{"formula": "BPSG oxide with atomic ratios B/Si = 3/14 and P/Si = 2/14 (simulation cell Si28B6P4O75)", "case": "one NH3 molecule, lowest-energy interstitial site of one cell, centre 2.2 Å from the nearest pristine host atom, shortest contact with the host N···B 1.69 Å", "xc": "PBE0-D3(BJ) on r2SCAN+rVV10 geometries", "remark": "not checked against measurements; the glass is a bond-switching model; a structure isn't fully relaxed", "solution energy (from the free gas, negative if bound) [eV]": -0.97}
{"formula": "SiO2 glass", "case": "one CH4 molecule, lowest-energy interstitial site of one cell, centre 3.51 Å from the nearest pristine host atom, shortest contact with the host H···O 2.87 Å", "xc": "rev-vdW-DF2 on r2SCAN+rVV10 geometries", "remark": "not checked against measurements; a learned potential made the glass", "solution energy (from the free gas, negative if bound) [eV]": -0.39}
{"formula": "Nb2N (niobium nitride)", "sg": "P-31m", "case": "Ag incorporated on the N sublattice, most stable of the symmetry-inequivalent sites, chemical-potential limits from the pure elements or the onset of spontaneous vacancies, other compounds neglected", "xc": "RPBE on r2SCAN geometries", "remark": "not checked against measurements", "solution energy (Nb-rich, Ag from bulk Ag) [eV]": 5.70, "solution energy (N-rich, Ag from bulk Ag) [eV]": 8.14}
{"formula": "WSi2 (tungsten silicide)", "sg": "I4/mmm", "case": "Ag incorporated on the Si sublattice", "xc": "RPBE on r2SCAN geometries", "remark": "not checked against measurements; may not be converged with the cell's size", "solution energy (against bulk Ag and bulk Si) [eV]": 2.61}
{"formula": "Ir", "sg": "Fm-3m", "case": "one nitrogen atom captured by a single vacancy, N coordination: 3 Ir, incl. E_f(vacancy), N source: NH3, H2 released", "xc": "r2SCAN", "remark": "not checked against measurements", "solution energy (without zero-point energy) [eV]": 4.77, "solution energy (with zero-point energy) [eV]": 4.34}
{"formula": "interstitial metal atom, Ir, in organosilicate low-k dielectric (SiCOH) with [CH3]/[Si] = 2/3", "case": "charge state +1, EF at midgap, averaged over the lowest-energy site of each cell", "xc": "DD-PBE0 on r2SCAN geometries", "remark": "not checked against measurements; the glass is a bond-switching model", "solution energy (against a free Ir atom) [eV]": -1.98}
{"formula": "intermetallic TiAl3", "sg": "I4/mmm", "case": "Au incorporated on the Ti sublattice, chemical-potential range limited by precipitation of the pure elements or by vacancies forming spontaneously, without other compounds as competing phases", "xc": "RPBE on r2SCAN geometries", "remark": "not checked against measurements", "solution energy (Ti-rich, Au from bulk Au) [eV]": 1.49, "solution energy (Al-rich, Au from bulk Au) [eV]": -0.06}
{"formula": "Ti5Si3 (titanium silicide)", "sg": "P63/mcm", "case": "interstitial Sn atom", "xc": "r2SCAN", "remark": "not checked against measurements; it pushes an atom of Si off its site", "solution energy (against bulk Sn) [eV]": 1.03}
{"formula": "HfO2 glass", "case": "one He atom, lowest-energy interstitial site of one cell, centre 2.13 Å from the nearest pristine host atom, shortest contact with the host He···O 2.24 Å", "xc": "r2SCAN on r2SCAN+rVV10 geometries", "remark": "not checked against measurements; a learned potential made the glass", "solution energy (from the free gas, negative if bound) [eV]": 0.66}
{"formula": "Ti2AlN (titanium aluminum nitride)", "sg": "P63/mmc", "case": "interstitial Mo atom", "xc": "r2SCAN", "remark": "not checked against measurements; it pushes an atom of Al off its site", "solution energy (against bulk Mo) [eV]": 3.18}
{"formula": "TiSi (titanium silicide)", "sg": "Pnma", "case": "interstitial N atom, lowest-energy site, N coordinated by 4 Ti and 2 Si, N from NH3 with H2 as by-product", "xc": "PBEsol on rescaled r2SCAN geometries", "remark": "not checked against measurements", "solution energy (without zero-point energy) [eV]": 1.44, "solution energy (with zero-point energy from r2SCAN) [eV]": 1.00}
{"formula": "amorphous SiO2 with one OH group to six Si (modelled as Si36O75H6)", "case": "one He atom, at one cell's lowest site, centred 3.04 Å from the nearest atom of the undisturbed glass, closest contact He to O 3.05 Å", "xc": "r2SCAN+rVV10", "remark": "not checked against measurements; the glass is a bond-switching model", "solution energy (from the free gas, negative if bound) [eV]": -0.04, "zero-point correction to the solution energy [eV]": 0.01}
{"formula": "NiSi (nickel silicide)", "sg": "Pnma", "case": "In incorporated on the Ni sublattice", "xc": "RPBE on r2SCAN geometries", "remark": "not checked against measurements", "solution energy (against bulk In and bulk Ni) [eV]": 3.90}
{"formula": "W2C (tungsten carbide)", "sg": "P-31m", "case": "Ti incorporated on the W sublattice", "xc": "RPBE on r2SCAN geometries", "remark": "not checked against measurements", "solution energy (against bulk Ti and bulk W) [eV]": -1.81}
{"formula": "hydrogenated amorphous carbon (a-C:H) with 36% H (modelled as C96H54)", "case": "one Kr atom, at one cell's lowest site, centred 2.65 Å from the nearest atom of the undisturbed glass, closest contact Kr to H 2.71 Å", "xc": "PBE0-D3(BJ) on r2SCAN+rVV10 geometries", "remark": "not checked against measurements; the glass is a bond-switching model", "solution energy (from the free gas, negative if bound) [eV]": -0.25}
{"formula": "hydrogenated amorphous SiC with 42 atomic percent hydrogen (simulated as Si40C44H60)", "case": "one N2 molecule, lowest-energy interstitial site of one cell, centre 2.27 Å from the nearest pristine host atom, shortest contact with the host N···H 2.29 Å", "xc": "rev-vdW-DF2 on r2SCAN+rVV10 geometries", "remark": "not checked against measurements; the glass is a bond-switching model", "solution energy (from the free gas, negative if bound) [eV]": 0.09}